PET-OMAD-S+D3(BJ) (machine-learned potential) gives BeMg2Te3 (Cmc21) a formation energy of -0.58 eV/atom. DFT-r2SCAN predicts that Cs2NaZnF6 (Fm-3m) (-0.5% (111) biaxial strain) has a volume of 16.4 Å³/atom. SevenNet-l3i5 (machine-learned potential) predicts that SrMnP (P4/nmm) (at 4.5 GPa) (remark: doubtful: it relaxed to a cell whose proportions differ from the given one's by over 8%) has a volume of 19.6 Å³/atom. optB88-vdW predicts that TiW2Al5 (P4/mmm) (under uniaxial strain of +0.5% in the [110] direction) has a density of states within about 0.2 eV of the Fermi level of 0.637 states/eV per atom. OFR2 predicts that CuSn2O3 (P4mm) (+1.5% uniaxial strain along [110], other dimensions held) has a density of states within about 0.4 eV of the Fermi level of 0.278 states/eV per atom. DFT-r2SCAN gives a sheet of NbSnSe4 (+1% in-plane biaxial strain) a mean distance to the nearest neighbour of 2.635 Å, a height between the outermost atoms of 3.069 Å, a shortest distance from Sn to its first shell of neighbours of 2.734 Å and a longest distance from Sn to its first shell of neighbours of 2.788 Å. PBE0 gives aluminum selenide (C2/c) a computed band gap of 1.56 eV. As measured, Al2Se3 (defect wurtzite, P63mc) has a band gap of 3.1 eV (300 K). MS-PBEl predicts that Hf5Zn (P4/mmm) has a density of states within about 0.2 eV of the Fermi level of 1.145 states/eV per atom.